Calculated properties

compound, space group, case, theory, mean atomic volume [Å^3/atom]
monoclinic AsGa6Sb5, #6, -, PBEsol, 28
Fe2CoPd, P4/mmm, -1.5% biaxial strain in the (001) plane, PBE, 13